GW (G₀W₀@PBE) run on zinc blende AlAs finished: theoretical band gap = 2.09 eV [expt.: band gap 2.15 eV (zincblende, 298 K)]
LDA run on Ga2SeS, sheet, two layers, parallel, S over Ga (remark: doubtful) finished: ionization potential = 5.47 eV
PET-MAD-S 1.6 (machine-learned potential) run on tetragonal Cs2SnGeBr6 (P4/mmm, No. 123), periodic 1/1 multilayer finished: bulk modulus = 22 GPa
r2SCAN+D4 run on BiSbTe3, sheet, 180°-twisted bilayer with Te directly above non-interfacial Te (remark: doubtful) finished: electron affinity = 4.10 eV
PBE run on AgPt (P4/mmm), 1 + 1 superlattice finished: density = 15.18 g/cm³, mean distance to the nearest neighbour = 2.786 Å, lattice constant a = 2.786 Å, lattice constant c = 4.268 Å, mean distance from Ag to its 12 nearest neighbours = 2.865 Å, mean distance from Pt to its 12 nearest neighbours = 2.865 Å
rev-vdW-DF2 run on Sn2Ge2SeSTe2 (Pm), 1 + 1 superlattice finished: density = 5.630 g/cm³, mean distance to the nearest neighbour = 2.682 Å, lattice constant a = 4.774 Å, lattice constant b = 4.092 Å, lattice constant c = 11.31 Å, β of the conventional cell = 90.22 °
HSE03 run on SnSSe, sheet, bilayer, 0° twist, S atop S finished: theoretical band gap = 1.30 eV
PBEsol run on orthorhombic BaPbTi2O6 (Pmm2, No. 25), periodic 1/1 multilayer finished: mean distance from Pb to its 12 nearest neighbours = 2.821 Å
LDA run on trigonal In3GaTeSeS2 (P3m1, No. 156), periodic 1/1 multilayer (remark: doubtful: it includes the strain energy of another functional's geometry) finished: energy of formation = -0.51 eV per atom
PBE+D3 run on InSe, sheet, bilayer, 0° twist, Se atop Se finished: ionization potential = 5.72 eV
PBE+D3(BJ) run on VS2, sheet, two layers, parallel, S over V finished: density of states within about 0.2 eV of the Fermi level = 0.396 states/eV per atom, spin polarisation near the Fermi level = -27.36 %, largest spin moment on one atom = 0.817 μB, binding energy of the two layers = 0.560 J/m²
rSCAN run on tetragonal WCo2Al (P4/mmm, No. 123) finished: density of states within about 0.4 eV of the Fermi level = 1.020 states/eV per atom
SevenNet-0 (machine-learned potential) run on orthorhombic ordered RhSi0.5Ge0.5 (Pmc21, No. 26), periodic 3/3 multilayer finished: energy of formation = -0.70 eV per atom
PBE run on orthorhombic TiTaN (Cmmm, No. 65) finished: volume = 13.0 Å³ per atom
PET-OMat-S (machine-learned potential) run on tetragonal NbW2CrAsP (P4mm, No. 99), periodic 1/1 multilayer finished: shear modulus (Hill average) = 111.8 GPa, Young's modulus (Hill average) = 279.7 GPa, elastic constant C11 = 343.3 GPa, elastic constant C12 = 146.5 GPa, elastic constant C13 = 96.05 GPa, elastic constant C33 = 327.0 GPa
PBEsol run on LuSbPNF2 (Pmm2), 1 + 1 superlattice finished: theoretical band gap = 0.00 eV
revPBE run on MnP-type PdGe (Pnma, No. 62) finished: density of states within about 0.4 eV of the Fermi level = 0.299 states/eV per atom
HSE06@PBE run on tetragonal Hf2GeSiO8 (I-4, No. 82) finished: theoretical band gap = 6.59 eV
r²SCAN run on TaS2, sheet finished: density of states within about 0.2 eV of the Fermi level = 0.475 states/eV per atom
LAK run on Cr3Si-type Nb3Al finished: density of states within about 0.4 eV of the Fermi level = 1.157 states/eV per atom
PBE run on trigonal HfCrN2 (P-3m1, No. 164) finished: density of states within about 0.4 eV of the Fermi level = 0.330 states/eV per atom, spin polarisation near the Fermi level = 22.85 %, largest spin moment on one atom = 2.349 μB
PBEsol run on trigonal Cd2PCl (P3m1, No. 156) finished: density = 4.448 g/cm³, mean distance to the nearest neighbour = 2.529 Å, lattice constant a = 4.289 Å, lattice constant c = 6.826 Å, mean distance from P to its 4 nearest neighbours = 2.477 Å
PBEsol run on orthorhombic TaNbAsP (Pmm2, No. 25), periodic 2/2 multilayer finished: density = 9.672 g/cm³, mean distance to the nearest neighbour = 2.539 Å, lattice constant a = 3.353 Å, lattice constant b = 3.396 Å, lattice constant c = 11.45 Å, mean distance from Nb to its 6 nearest neighbours = 2.563 Å
rev-vdW-DF2 run on PbSe, sheet, 2L, θ = 0°, Pb-over-hollow registry (remark: doubtful: the gap is so narrow that the bands may be crossed or inverted) finished: theoretical smallest direct gap = 0.440 eV
AM05 run on monoclinic LiAgF (C2/m, No. 12), periodic 2/2 multilayer finished: volume = 13.8 Å³ per atom
SCAN run on orthorhombic TaAlAg2 (Pccm, No. 49), periodic 2/2 multilayer finished: density of states within about 0.4 eV of the Fermi level = 0.475 states/eV per atom
PBE run on tetragonal Mn6Hg2CN (P4/mmm, No. 123) finished: theoretical band gap = 0.00 eV
LDA run on orthorhombic MnFe3Pt2Co2 (Amm2, No. 38) finished: net moment = 1.84 μB per atom
r²SCAN run on hexagonal LaYGe4 (P6/mmm, No. 191), periodic 2/2 multilayer finished: energy of formation = -0.63 eV per atom
PBE+D3(BJ) run on tetragonal La2AlGaO6 (P4/mmm, No. 123), periodic 1/1 multilayer (remark: doubtful) finished: hole mass (harmonic mean over directions) = 0.858 m_e
PBE run on GaBiSb2Se6 (P1), 2 + 2 superlattice finished: density = 5.294 g/cm³, mean distance to the nearest neighbour = 2.578 Å, lattice constant a = 6.645 Å, lattice constant b = 7.016 Å, lattice constant c = 14.46 Å, mean distance from Bi to its 3 nearest neighbours = 2.776 Å
rev-vdW-DF2 run on NbSTe (R3m) finished: volume = 23.2 Å³ per atom